Calculations on an ordered monolayer of C6H6O (R-OH → RO* + ½ H2, R = phenyl) on clean ruthenium (0001) surface (3.97 × 10¹⁴ molecules/cm², 2 per cell) with rev-vdW-DF2 (remark: this kind of calculation missed its lab check; a ring has leant over, and binds through its carbons) yield a monolayer thickness (from the uncoated surface's top atom to the molecules', not counting H) of 3.7 Å.